| crystal | symmetry | case | functional | wave-like tunneling fraction of κL at 300 K from the Boltzmann transport equation with a machine learning potential [%] | relative contribution of four-phonon processes to the scattering of heat-carrying modes at 300 K, from the Boltzmann transport equation with a machine-learned potential [%] | phonon mean free path at 50% cumulative lattice thermal conductivity at 300 K (BTE, machine-learning potential) [nm] | κL along a at 300 K (MLIP, BTE) [W m⁻¹ K⁻¹] | bb component of the lattice thermal conductivity tensor at 300 K (BTE with MLIP force constants) [W m⁻¹ K⁻¹] | κL along c at 300 K (MLIP-BTE) [W m⁻¹ K⁻¹] |
|---|---|---|---|---|---|---|---|---|---|
| HgBe4TeSe3 | #160 | temperature: 300 | Boltzmann equation in PET-MAD, on a structure that the potential relaxed and DFT didn't | 0.50 | 8.8 | 42.5 | 19.41 | 19.41 | 3.75 |
| VOF3 | #9 | temperature: 300 | Boltzmann equation in PET-MAD, on a structure that the potential relaxed and DFT didn't | 15.00 | 14.0 | 7.1 | 1.26 | 1.33 | 1.73 |